DFT results

MgO, interstitial arsenic, defect charge -1, concentration 1e20 cm⁻³, carrier-phonon scattering not included | HSE06 (partly with r2SCAN force constants) + T-matrix and Boltzmann transport (remark: the same calculation in r2SCAN missed its lab check on dopants that give free carriers; the defect's scattering is probably a little low) | mean phonon-defect scattering rate (2 THz) 35 ns⁻¹ | mean phonon-defect scattering rate (3 THz) 490 ns⁻¹ | mean phonon-defect scattering rate (4 THz) 770 ns⁻¹ | mean phonon-defect scattering rate (6 THz) 330 ns⁻¹ | mean phonon-defect scattering rate (8 THz) 260 ns⁻¹ | mean phonon-defect scattering rate (12 THz) 350 ns⁻¹
rhombohedral ZnInGaO4 (R3m), interstitial magnesium, ordered approximant, net defect charge +2 e, 1×10²⁶ defects/m³, e-ph scattering omitted | PBEsol (partly with r2SCAN force constants) + T-matrix and Boltzmann transport (remark: the same calculation in r2SCAN missed its lab check on dopants that give free carriers; the defect's scattering is probably a little low; the real, disordered material conducts heat much less well) | mean phonon-defect scattering rate (0.5 THz) 0.036 ns⁻¹ | mean phonon-defect scattering rate (1 THz) 0.56 ns⁻¹ | mean phonon-defect scattering rate (1.5 THz) 3.6 ns⁻¹
AlN, interstitial cobalt, defect charge +1, spin moment 2 μ_B, concentration 1·10²⁰ cm⁻³, neglecting scattering by free electrons and holes | PBEsol (partly with r2SCAN force constants) + T-matrix and Boltzmann transport (remark: the same calculation in r2SCAN missed its lab check on dopants that give free carriers; the defect's scattering is probably a little low; leaves out scattering by the defect's spin or reorientation) | mean phonon-defect scattering rate (2 THz) 0.98 ns⁻¹ | mean phonon-defect scattering rate (3 THz) 9.1 ns⁻¹ | mean phonon-defect scattering rate (4 THz) 140 ns⁻¹ | mean phonon-defect scattering rate (6 THz) 140 ns⁻¹ | mean phonon-defect scattering rate (8 THz) 110 ns⁻¹ | mean phonon-defect scattering rate (12 THz) 100 ns⁻¹
α-Al2O3, interstitial cobalt, defect charge +1, spin moment 2 μ_B, concentration 1·10²⁰ cm⁻³, neglecting scattering by free electrons and holes | PBEsol (partly with r2SCAN force constants) + T-matrix and Boltzmann transport (remark: the same calculation in r2SCAN missed its lab check on dopants that give free carriers; the defect's scattering is probably a little low; leaves out scattering by the defect's spin or reorientation) | mean phonon-defect scattering rate (2 THz) 1.3 ns⁻¹ | mean phonon-defect scattering rate (3 THz) 8.0 ns⁻¹ | mean phonon-defect scattering rate (4 THz) 42 ns⁻¹ | mean phonon-defect scattering rate (6 THz) 150 ns⁻¹ | mean phonon-defect scattering rate (8 THz) 130 ns⁻¹ | mean phonon-defect scattering rate (12 THz) 150 ns⁻¹